Crystal, Symmetry, System, Theory, Remark, Result
MoSSe, P-3m1, "P-3m1 configuration, 10% heteroatomic pairs", PBE+D3(BJ), -, crystallographic density Dx 6.200 g cm⁻³; average nearest-neighbor distance 2.444 angstrom
TaCo, Pm-3m, -, DFT-PBEsol, not the ground state, crystallographic density Dx 14.22 g cm⁻³; average nearest-neighbor distance 2.630 angstrom; a 3.037 angstrom; average Ta-site bond length (8 nearest neighbors) 2.630 angstrom
Cr6PGe5, R32, -, DFT-PBEsol, -, crystallographic density Dx 7.463 g cm⁻³; average nearest-neighbor distance 2.359 angstrom; a 5.201 angstrom; c-axis length 20.12 angstrom; average Ge-site bond length (6 nearest neighbors) 2.432 angstrom
RuNb2N3, P-62m, -, DFT-PBE, -, crystallographic density Dx 8.611 g cm⁻³; average nearest-neighbor distance 2.185 angstrom; a 5.195 angstrom; c-axis length 5.428 angstrom; average Ru-site bond length (6 nearest neighbors) 2.238 angstrom
InGaP2, P-4m2, -, DFT-r2SCAN, -, crystallographic density Dx 4.472 g cm⁻³; average nearest-neighbor distance 2.441 angstrom; a 4.004 angstrom; c-axis length 11.42 angstrom; average Ga-site bond length (4 nearest neighbors) 2.393 angstrom
Fe3PtB4, Imm2, -, DFT-PBEsol, -, crystallographic density Dx 9.915 g cm⁻³; average nearest-neighbor distance 1.975 angstrom; a 2.984 angstrom; lattice constant b 3.012 angstrom; c-axis length 15.12 angstrom; average Pt-site bond length (7 nearest neighbors) 2.272 angstrom
CrZrCN, R3m, -, DFT-PBE, not the ground state, crystallographic density Dx 6.503 g cm⁻³; average nearest-neighbor distance 2.165 angstrom; a 3.181 angstrom; c-axis length 14.79 angstrom; average Zr-site bond length (6 nearest neighbors) 2.272 angstrom
GeCO4, F-43m, -, DFT-PBE, -, crystallographic density Dx 2.690 g cm⁻³; average nearest-neighbor distance 1.436 angstrom; a 7.160 angstrom; average C-site bond length (4 nearest neighbors) 1.379 angstrom
Al2GaN3, P3m1, -, DFT-PBEsol, -, crystallographic density Dx 4.261 g cm⁻³; average nearest-neighbor distance 1.906 angstrom; a 3.136 angstrom; c-axis length 15.17 angstrom; average Al-site bond length (4 nearest neighbors) 1.902 angstrom
Li2TaBiN4, C2/m, -, DFT (LDA), -, "crystallographic density Dx 8.492 g cm⁻³; average nearest-neighbor distance 2.136 angstrom; a 10.19 angstrom; lattice constant b 3.120 angstrom; c-axis length 5.694 angstrom; ∠(a, c) of the conventional cell 96.59 deg"
In2Al2Sb3As, R3m, -, DFT-PBE, -, crystallographic density Dx 4.770 g cm⁻³; average nearest-neighbor distance 2.674 angstrom; a 4.469 angstrom; c-axis length 43.70 angstrom; average In-site bond length (4 nearest neighbors) 2.784 angstrom
CuPS2, Pnma, -, PBE+D3(BJ), -, crystallographic density Dx 3.754 g cm⁻³; average nearest-neighbor distance 2.177 angstrom; a 5.765 angstrom; lattice constant b 3.459 angstrom; average P-site bond length (3 nearest neighbors) 2.242 angstrom